At the transition-state theory on rev-vdW-DF2//r2SCAN+rVV10 level, the reaction N-H* + SnCl4 → N-SnCl3* + HCl on amorphous Si3N4, surface groups: 4.3 NH2/nm² + 4.3 NH/nm² (lateral cell area 1.16 nm², under 10 Pa of gas) (remark: not checked against measurements; its edge-sharing tetrahedra may be unusually reactive; one patch of a glass that a learned potential made; the slab has a lower form) shows a Arrhenius activation energy of desorption of the gaseous product (250 °C) of 0.31 eV and a log10 of the rate constant of desorption of the gaseous product in s⁻¹ (250 °C) of 11.8.
At the transition-state theory on HSE06-D3(BJ)//r2SCAN+rVV10 level, the reaction [C2H2N3]* + HfCl4 → Cl* + [C2H2N3]HfCl3 at a full inhibitor layer of 1,2,4-triazole (bound by triazole + OH* → C2H2N3* + H2O; 3.4 per nm²) on a-SiO2 (4.1 OH/nm²) (lateral cell area 1.45 nm², under 10 Pa of gas) (remark: not checked against measurements; one patch of a glass that a learned potential made; the slab has a lower form; with estimated vibrations) shows a Arrhenius activation energy of desorption of the gaseous product (250 °C) of 1.00 eV and a log10 of the rate constant of desorption of the gaseous product in s⁻¹ (250 °C) of 9.5.
At the transition-state theory on optB88-vdW//r2SCAN+rVV10 level, the reaction [C2H5O]* + MoCl5 → Cl* + [C2H5O]MoCl4 at a full inhibitor layer of ethanol (bound by EtOH + OH* → C2H5O* + H2O; 4.7 per nm²), less one molecule per cell, on amorphous Ta2O5 with 4.7 OH per nm² (1.27 nm² cell, gas at 10 Pa) (remark: not checked against measurements; in the adsorbed product the ligand only bridges to the surface; one patch of a glass that a learned potential made; the separated products may be too high; the slab has a lower form; with estimated vibrations) shows a Arrhenius activation energy of desorption of the gaseous product (400 °C) of 0.99 eV and a log10 of the rate constant of desorption of the gaseous product in s⁻¹ (400 °C) of 11.0.
At the transition-state theory on rev-vdW-DF2//r2SCAN+rVV10 level, the reaction [C6H6N]* + HfCp2Cl2 → Cl* + [C6H6N]Hf(C5H5)2Cl (HfCp2Cl2 = dichlorobis(cyclopentadienyl)hafnium) at a full inhibitor layer of aniline (bound by aniline + OH* → C6H6N* + H2O; 4.2 per nm²), less one molecule per cell, on amorphous HfO2 with 6.7 OH per nm² (1.19 nm² cell, gas at 10 Pa) (remark: not checked against measurements; one patch of a glass that a learned potential made; with estimated vibrations) shows a Arrhenius activation energy of desorption of the gaseous product (250 °C) of 1.11 eV and a log10 of the rate constant of desorption of the gaseous product in s⁻¹ (250 °C) of 7.2.
According to transition-state theory on rev-vdW-DF2//r2SCAN+rVV10, the reaction O-H* + WOCl4 → O-WOCl3* + HCl on amorphous Al2O3 with 7.2 OH per nm² (1.11 nm² cell, gas at 10 Pa) (remark: not checked against measurements; one patch of a glass that a learned potential made; other bonds change too; the slab has a lower form) has a Arrhenius activation energy of desorption of the gaseous product (250 °C) of 0.34 eV and a log10 of the rate constant of desorption of the gaseous product in s⁻¹ (250 °C) of 11.0.
According to transition-state theory on rev-vdW-DF2//r2SCAN+rVV10, the reaction O-H* + HfCp2Me2 → O-Hf(C5H5)2Me* + CH4 (HfCp2Me2 = bis(cyclopentadienyl)dimethylhafnium) on Cu2O(100) with 5.6 bridging OH per nm² (a model of copper's native oxide) (1.43 nm² cell, gas at 10 Pa) (remark: not checked against measurements) has a Arrhenius activation energy of desorption of the gaseous product (250 °C) of 0.07 eV and a log10 of the rate constant of desorption of the gaseous product in s⁻¹ (250 °C) of 12.8.
According to transition-state theory on r2SCAN+rVV10, the reaction [C4H9S]* + AlMe2(OiPr) → Me* + [C4H9S]AlMe(OiPr) (AlMe2(OiPr) = isopropoxodimethylaluminium) at a full inhibitor layer of butanethiol (bound by BuSH → C4H9S* + ½ H2; 6.1 per nm²), less one molecule per cell, on clean (111) facet of Cu (lateral cell area 1.48 nm², under 10 Pa of gas) (remark: not checked against measurements; the separated products may be too high; with estimated vibrations) has a Arrhenius activation energy of desorption of the gaseous product (250 °C) of 0.96 eV, a log10 of the prefactor of desorption of the gaseous product in s⁻¹ (250 °C) of 19.5 and a log10 of the rate constant of desorption of the gaseous product in s⁻¹ (250 °C) of 10.2.
At the transition-state theory on optB88-vdW//r2SCAN+rVV10 level, the reaction OH* + EtOH → OEt* + H2O (EtOH = ethanol) on hydroxylated (-111) surface of monoclinic ZrO2, with 4.5 bridging OH groups per nm² (lateral cell area 1.33 nm², under 10 Pa of gas) (remark: not checked against measurements; an upper limit) shows a Arrhenius activation energy of desorption of the gaseous product (250 °C) of 1.13 eV and a log10 of the rate constant of desorption of the gaseous product in s⁻¹ (250 °C) of 6.1.
At the transition-state theory on HSE06-D3(BJ)//r2SCAN+rVV10 level, the reaction O-H* + Ru(EtCp)2 → O-Ru(EtCp)* + EtCpH (Ru(EtCp)2 = bis(ethylcyclopentadienyl)ruthenium) at a full inhibitor layer of butylphosphonic acid (bound by BuPO3H2 + OH* → PC4H10O3* + H2O; 1.4 per nm²), less one molecule per cell, on amorphous WO3 slab with a surface OH density of 4.1 per nm², modeling the native oxide on tungsten (lateral cell area 1.46 nm², under 10 Pa of gas) (remark: not checked against measurements; one patch of a glass that a learned potential made; the separated products may be too high; with estimated vibrations) shows a Arrhenius activation energy of desorption of the gaseous product (250 °C) of 0.73 eV and a log10 of the rate constant of desorption of the gaseous product in s⁻¹ (250 °C) of 12.6.
According to transition-state theory on HSE06-D3(BJ)//r2SCAN+rVV10, the reaction O-[C6H11]* + Ru(EtCp)2 → O-Ru(EtCp)* + [C6H11]EtCp (Ru(EtCp)2 = bis(ethylcyclopentadienyl)ruthenium) at a full inhibitor layer of 3-hexyne (bound by hexyne + H* → C6H11*; 2.7 per nm²) on a-TiO2 (4.1 OH/nm²) (lateral cell area 1.46 nm², under 10 Pa of gas) (remark: not checked against measurements; one patch of a glass that a learned potential made; the separated products may be too high; with estimated vibrations) has a Arrhenius activation energy of desorption of the gaseous product (250 °C) of 0.92 eV and a log10 of the rate constant of desorption of the gaseous product in s⁻¹ (250 °C) of 8.0.
At the transition-state theory on r2SCAN+rVV10 level, the reaction OH* + BuPO3H2 → O2P(OH)Bu* + H2O (BuPO3H2 = butylphosphonic acid) on wurtzite CoO(0001) with 5.7 bridging OH per nm² (a model of cobalt's native oxide) (1.40 nm² cell, gas at 10 Pa) (remark: not checked against measurements; an upper limit; with estimated vibrations) shows a Arrhenius activation energy of desorption of the gaseous product (250 °C) of 1.30 eV, a log10 of the prefactor of desorption of the gaseous product in s⁻¹ (250 °C) of 16.0 and a log10 of the rate constant of desorption of the gaseous product in s⁻¹ (250 °C) of 3.4.
According to transition-state theory on HSE06-D3(BJ)//r2SCAN+rVV10, the reaction O-H* + Ru(EtCp)2 → O-Ru(EtCp)* + EtCpH (Ru(EtCp)2 = bis(ethylcyclopentadienyl)ruthenium) on a-InGaZnO4 (6.9 OH/nm²) (lateral cell area 1.16 nm², under 10 Pa of gas) (remark: not checked against measurements; one patch of a glass that a learned potential made; the slab has a lower form) has a Arrhenius activation energy of desorption of the gaseous product (250 °C) of 1.49 eV and a log10 of the rate constant of desorption of the gaseous product in s⁻¹ (250 °C) of 5.0.